Computed values

r2SCAN+D3(BJ) predicts that an atomically thin sheet of ScSbSe2Te (Cm, #8) (layer count 1) (remark: doubtful) has a VBM depth below vacuum of 4.93 eV.